Calculated properties

Within GGA-PBEsol, Hg₃BiI₃ [Pm, #6] is found to have a formation enthalpy of -0.3 eV atom⁻¹.
Within HSE, YS2 [C2/m] (on the lattice of LuS2) is found to have a compression modulus of 90 GPa.
CaHgAl4Ge2 [R-3m] was studied in GGA-PBEsol, where its average DOS within approximately ±0.2 eV of the Fermi level equals 0.186 states/eV per atom.
CSe2 [P42/mnm] (at 3 GPa) was studied in rVV10 (remark: without LO-TO splitting), where its highest phonon wavenumber at q = 0 (without LO–TO splitting) equals 1239 cm⁻¹.
Within optB88-vdW, Nb₅Sb [Cmmm, #65] is found to have an atomic volume of 19 Å³ per atom.
PbVO₃ [Pnma, #62] (in the CaVO₃ lattice) was studied in HSE, where its calculated band-gap energy equals 0.0 eV.
Within PET-OMat-S (machine-learned potential), IrCo₄ [I4/m, #87] is found to have a lowest zone-center optical phonon frequency (negative if imaginary) of 148.8 cm⁻¹.
Within HSE, PuNTe [P4/nmm, #129] (under biaxial strain of +3% in the (001) plane, other dimensions fixed) is found to have an average DOS within approximately ±0.2 eV of the Fermi level of 0.386 states/eV per atom, a spin polarisation of the electronic states near the Fermi level of 8.73 % and a maximum local spin moment of 3.702 μB.
C8H7ClO2Ru [P-1] (+3% biaxial strain in the (001) plane) was studied in r²SCAN+D3(BJ), where its calculated minimum vertical band gap equals 2.978 eV.
Within PET-OMat-S (machine-learned potential), CdZn₆Se₇ [R3m, #160] (under biaxial strain of +1.5% in the (0001) plane, other dimensions fixed) is found to have a ΔE vs. the undeformed cell of 4.212 meV/atom and an average in-plane stress (σ_xx + σ_yy)/2 (tensile > 0) of 1.771 GPa.
Within rSCAN, FeSi-type CrGe is found to have a calculated band-gap energy of 0.0 eV.
Within r²SCAN, LaScAl2O6 [P-3m1] (+0.5% uniaxial strain along [11-20]) is found to have a median optical transition energy E_med of 9.642 eV, a ΔE vs. the undeformed cell of 0.099 meV/atom and a tension-positive uniaxial stress of 0.607 GPa.